Simulation summary

Compound & Symmetry & Case & Theory & Result & measured \\
\hline
wurtzite AlN & P6$_{3}$mc & +1.6% [0001] uniaxial strain, lateral dimensions fixed & r2SCAN meta-GGA & lowest zone-centre optic mode frequency (negative when imaginary) 247.2 cm⁻¹ & - \\
TiO$_{2}$ & I4$_{1}$/amd & same cell size and shape as HfO$_{2}$ & DFT (PBEsol) & lowest zone-centre optic mode frequency (negative when imaginary) -279.7 cm⁻¹; direction-averaged optical dielectric constant 7.121; polarization-averaged long-wavelength refractive index 2.668; signed birefringence (n$_{ε}$ − n$_{ω}$) -0.026 & unstrained TiO2 (phase not stated): refractive index = 2.5 (powder); unstrained TiO2 (rutile, P42/mnm): electronic permittivity = 7.33 (low temperature), size of the birefringence = 0.287 (mean value) \\
HfSi$_{2}$C$_{3}$ & Cmc2$_{1}$ & - & PET-OMAD-S (machine-learned potential) & lowest zone-centre optic mode frequency (negative when imaginary) 121.5 cm⁻¹ & - \\
CuNiCo$_{2}$ & P$\bar{6}$m2 & - & EAM (force field) & lowest zone-centre optic mode frequency (negative when imaginary) 85.15 cm⁻¹ & - \\
ordered Sn$_{0.5}$Si$_{0.5}$O$_{2}$ & I4$_{1}$md & - & MACE-MPA-0 (machine-learned potential) & lowest zone-centre optic mode frequency (negative when imaginary) -69.06 cm⁻¹ & - \\
LuLaO$_{3}$ & P3m1 & shear strain of +6.75% between the [0001] and [1$\bar{1}$00] directions & DFT (PBE) & lowest zone-centre optic mode frequency (negative when imaginary) 89.59 cm⁻¹; direction-averaged optical dielectric constant 4.491 & - \\
ZrAl$_{2}$SrO$_{6}$ & I$\bar{4}$2m & - & MACE-MPA-0+D3(BJ) (machine-learned potential) & lowest zone-centre optic mode frequency (negative when imaginary) -237.4 cm⁻¹ & - \\
2H-GaSb & - & [0001] axis strained uniaxially by -1.5% & vdW-DF-cx & lowest zone-centre optic mode frequency (negative when imaginary) 32.66 cm⁻¹ & - \\
Ni$_{6}$FeOs & C2/m & - & MACE-MPA-0 (machine-learned potential) & lowest zone-centre optic mode frequency (negative when imaginary) 117.1 cm⁻¹ & - \\
ZrLi$_{2}$N$_{2}$ & P$\bar{3}$m1 & - & SevenNet-l3i5+D3(BJ) (machine-learned potential) & lowest zone-centre optic mode frequency (negative when imaginary) 248.7 cm⁻¹ & - \\
CdCaAsBr & Pmm2 & under 2 GPa & PET-OMAD-S (machine-learned potential) & lowest zone-centre optic mode frequency (negative when imaginary) 13.44 cm⁻¹ & - \\
ordered HgS$_{0.8}$Se$_{0.2}$ & I$\bar{4}$m2 & - & PET-OMAD-S (machine-learned potential) & lowest zone-centre optic mode frequency (negative when imaginary) 16.29 cm⁻¹ & - \\
delafossite InCuO$_{2}$ & - & [0001] axis strained uniaxially by -3% & DFT-LDA & lowest zone-centre optic mode frequency (negative when imaginary) 127.4 cm⁻¹ & - \\
Sb2SSeTe & R3m, rhombohedral & (0001) plane strained biaxially by +1.5% & MACE-MPA-0+D3(BJ) (machine-learned potential) & lowest zone-centre optic mode frequency (negative when imaginary) 57.61 cm⁻¹ & - \\
NbAs & I41md & - & CHGNet 0.3.0 (machine-learned potential) & lowest zone-centre optic mode frequency (negative when imaginary) 83.61 cm⁻¹ & - \\
GaIn$_{2}$PAs$_{2}$ & Imm2 & biaxially strained by +1% in the (100) plane & DFT (PBE) & lowest zone-centre optic mode frequency (negative when imaginary) 51.26 cm⁻¹ & - \\
ZnGeCl6 & R-3 & - & DFT (PBE) & lowest zone-centre optic mode frequency (negative when imaginary) 29.34 cm⁻¹; direction-averaged optical dielectric constant 4.737; polarization-averaged long-wavelength refractive index 2.176 & - \\
Sr$_{4}$N$_{2}$O & I4/mmm & - & DFT (PBE) & lowest zone-centre optic mode frequency (negative when imaginary) -160.8 cm⁻¹ & - \\
CsBrF$_{6}$ & R$\bar{3}$ & -2.25% [0001] uniaxial strain, lateral dimensions fixed & DFT (PBEsol) & lowest zone-centre optic mode frequency (negative when imaginary) 45.37 cm⁻¹; direction-averaged optical dielectric constant 2.435; polarization-averaged long-wavelength refractive index 1.560; signed birefringence (n$_{ε}$ − n$_{ω}$) 0.028 & - \\
CuAu-ordered Al$_{0.5}$Ga$_{0.5}$As & P$\bar{4}$m2 & - & DFT-LDA & lowest zone-centre optic mode frequency (negative when imaginary) 84.26 cm⁻¹ & - \\
TaSn$_{2}$ScO$_{6}$ & Amm2 & - & MACE-MPA-0 (machine-learned potential) & lowest zone-centre optic mode frequency (negative when imaginary) 52.77 cm⁻¹ & - \\
ordered Ga$_{0.2}$Al$_{0.8}$Sb & Cm & - & PET-OMat-S (machine-learned potential) & lowest zone-centre optic mode frequency (negative when imaginary) 55.37 cm⁻¹ & - \\
cubic TaNaO$_{3}$ & - & [001] axis strained uniaxially by +3% & r2SCAN meta-GGA & lowest zone-centre optic mode frequency (negative when imaginary) -203.7 cm⁻¹ & - \\
L10 FeNi & P4/mmm & under 15 GPa & EAM (force field) & lowest zone-centre optic mode frequency (negative when imaginary) 420.4 cm⁻¹ & - \\